Computed values

Q: What does r2SCAN meta-GGA give for V2MoFe (F-43m) (remark: doubtful)?
A: The mean density of states in a window of roughly ±0.2 eV centred on EF is 0.738 states/eV per atom, the mean Fermi velocity ⟨vF⟩ is 3.747 10⁵ m/s, the spin polarization near the Fermi level is 20.98 % and the largest on-site spin moment is 2.440 Bohr magnetons.